Task: estimate the PBEsol with its own U and V result for columbite nickel(II) niobate (on the r2SCAN+U structure).
Answer: calculated band gap 3.99 eV
In the lab, it shows a band gap of 2.2 eV (columbite-type orthorhombic).

Q: What does G0W0@r2SCAN, plus r2SCAN's shift by spin-orbit coupling give for cadmium monoantimonide (CdSb) [Pbca] (on the r2SCAN+rVV10 structure)?
A: The calculated band gap is 0.46 eV.
In experiments on CdSb (Pbca), the band gap is 0.45 eV (298 K).